According to rSCAN, CdMgO₆Sn₂ (R3) has a calculated smallest direct gap of 2.448 eV.

At the DFT-r2SCAN level, AlLaS₈Ta₂ (Cm) (-1% biaxial strain in the (001) plane) shows a calculated smallest direct gap of 1.270 eV.